Computed values

r2SCAN + spin-orbit coupling gives n-type conduction in brownmillerite In2Sr2O5 (#46) a Seebeck coefficient at 900 K (doping 1e+18 per cm³) of -495 μV/K, a Seebeck coefficient at 900 K (doping 1e+19 per cm³) of -299 μV/K and a Seebeck coefficient at 900 K (doping 1e+20 per cm³) of -127 μV/K.
r2SCAN predicts that CoFe2Ge (#216) (at T = 600 K) has a cubic forces at classical thermal displacements percent of harmonic of 23, a four phonon percent of heat carrying phonons scattering of 16 and a tunnelling percent of conductivity of 5.
r2SCAN gives BaVS3 (Cc) (at 600 K) a median speed (heat carriers along the best direction) of 1.5 km/s and a median lifetime (heat carriers along the best direction) of 0.77 ps.
r2SCAN predicts that K2PtF6 (P-3m1) has an electron Frohlich coupling of 11.9 and a mean longitudinal polar phonon of 29 meV.
r2SCAN predicts that low-cristobalite aluminum orthophosphate (#20) has a mean longitudinal polar phonon of 95 meV.
r2SCAN+rVV10 predicts that ordered Cs0.5Li0.5Cl (#15) (at T = 300 K) has a lattice thermal conductivity within one 100 nm grain (a) of 0.47 W/(m K), a lattice thermal conductivity within one 100 nm grain (b) of 0.36 W/(m K) and a lattice thermal conductivity within one 100 nm grain (c) of 0.57 W/(m K).
PBEsol predicts that CoNi5 (Cmmm) has a current weighted mean free path at 300 K of 71 nm and a currents spin polarisation towards the majority of 89 %.
r2SCAN predicts that BeCdO2 (#122) (at T = 600 K) has a cubic forces at classical thermal displacements percent of harmonic of 23, a four phonon percent of heat carrying phonons scattering of 11 and a tunnelling percent of conductivity of 15.